Simulation summary

r2SCAN meta-GGA gives the (010) surface plane of Ca3As2O6 (P21/c) an ionization potential (IP) of 5.7 eV.
r2SCAN+rVV10 predicts that the (100) surface plane of PbYBiZrO6 (P4bm) has an ionization potential (IP) of 5.9 eV.
r2SCAN+U gives the (021) surface plane of CdMnAlF7 (P21/m) an ionization potential (IP) of 6.8 eV.
r2SCAN meta-GGA predicts that the (011) surface plane of K4SnO4 (P-1) has an ionization potential (IP) of 3.5 eV.